First-principles data

| crystal | case | method | theoretical bandgap [eV] |
|---|---|---|---|
| tungsten diselenide (WSe₂) | sheet | HSE06@PBE | 2.1 |